Calculated properties

polar orthorhombic (Pca21) Hf0.5Zr0.5O2 with La on 6.25% of the cation sites and W on 3.12% of the cation sites, stress-free, one quasi-random Zr15Hf14La2WO64 cell; r2SCAN+rVV10; mean Born charge of lanthanum: 4.35 e; mean Born charge of hafnium: 5.27 e; mean Born charge of zirconium: 5.35 e; mean Born charge of tungsten: 6.61 e; mean Born charge of oxygen: -2.65 e
polar orthorhombic HfO2 (space group Pca2_1) with 9.38% of the cations replaced by La and 9.38% by V, stress-free, one quasi-random Hf26La3V3O64 cell; r2SCAN+rVV10 (remark: the polar phase is strongly distorted); mean Born charge of lanthanum: 4.32 e; mean Born charge of hafnium: 5.28 e; mean Born charge of vanadium: 5.20 e; mean Born charge of oxygen: -2.59 e